Mn3Fe3Ga2 intermetallic in C2/m, No. 12, (010) biaxial strain, ε = +2.4% / PET-OMat-S (machine-learned potential) / energy relative to the unstrained structure 5.103 meV/atom / mean in-plane stress (negative in compression) 2.695 GPa
NaLi2CuTiSe4 in P-42m, No. 111, (001) in-plane biaxial strain of -3%, no out-of-plane cell relaxation / DFT-PBE / energy relative to the unstrained structure 9.307 meV/atom / mean in-plane stress (negative in compression) -2.047 GPa
indium gallium phosphide In5GaP6 in P3m1, No. 156, -1.5% strain applied along the [0001] axis / PET-OMat-S+D3(BJ) (machine-learned potential) / energy relative to the unstrained structure 1.926 meV/atom / stress along the uniaxial loading direction (positive for tension) -1.661 GPa
PbSiAs2 in R3m, +0.75% biaxial strain in the (0001) plane / PBE+D3(BJ) / energy relative to the unstrained structure 0.690 meV/atom / mean in-plane stress (negative in compression) 0.519 GPa
TiGeSiO6 in P2, No. 3, -3.6% strain applied along the [001] axis / MACE-MPA-0 (machine-learned potential) / energy relative to the unstrained structure 4.629 meV/atom / stress along the uniaxial loading direction (positive for tension) -2.384 GPa
manganese zinc nitride Mn3ZnN in Pm-3m, No. 221, (001) biaxial strain, ε = -2% / PET-OMat-S (machine-learned potential) / energy relative to the unstrained structure 7.952 meV/atom / mean in-plane stress (negative in compression) -6.559 GPa
NbWReS6, sheet, -1% uniaxial strain in its plane, at right angles to a shortest lattice vector / DFT-PBE / energy relative to the unstrained structure 1.241 meV/atom / 2D uniaxial stress σ (positive in tension) -1.316 N/m
SnSi2Ge3 in P3m1, No. 156, -0.5% strain applied along the [0001] axis / DFT-r2SCAN / energy relative to the unstrained structure 0.282 meV/atom / stress along the uniaxial loading direction (positive for tension) -0.764 GPa
scandium oxide Sc2O3 in R3m, No. 160, +1.2% strain applied along the [11-20] axis / CHGNet 0.3.0 (machine-learned potential) / energy relative to the unstrained structure 0.687 meV/atom / stress along the uniaxial loading direction (positive for tension) 1.456 GPa
AlGa2SbAs2 in P3m1, +1% biaxial strain in the (10-10) plane / PW91 (remark: doubtful: it includes the strain energy of another functional's geometry) / energy relative to the unstrained structure -3.403 meV/atom
Ge3Sn in P-3m1, No. 164, (0001) in-plane biaxial strain of +1.6%, no out-of-plane cell relaxation / GFN1-xTB (tight binding) / energy relative to the unstrained structure 5.477 meV/atom / mean in-plane stress (negative in compression) 2.022 GPa
W2MoS3Se3 in Cm, -1.6% biaxial strain in the (001) plane / PET-OMat-S+D3(BJ) (machine-learned potential) / energy relative to the unstrained structure 4.436 meV/atom / mean in-plane stress (negative in compression) -2.452 GPa
BCT-ZnO, -1% strain applied along the [001] axis / SevenNet-l3i5 (machine-learned potential) / energy relative to the unstrained structure 0.452 meV/atom / stress along the uniaxial loading direction (positive for tension) -1.108 GPa
cadmium sulfide CdS in P63mc, No. 186, under +1.2% shear between [11-20] and [1-100] / CHGNet 0.3.0 (machine-learned potential) / energy relative to the unstrained structure 0.093 meV/atom / tangential stress 0.174 GPa
2H-AlP, (11-20) in-plane biaxial strain of -3.6%, no out-of-plane cell relaxation / MACE-MPA-0+D3(BJ) (machine-learned potential) / energy relative to the unstrained structure 39.54 meV/atom / mean in-plane stress (negative in compression) -9.233 GPa
Al2NP in P3m1, +6.75% shear strain between [0001] and [1-100] / DFT-r2SCAN / energy relative to the unstrained structure 11.72 meV/atom / tangential stress 3.611 GPa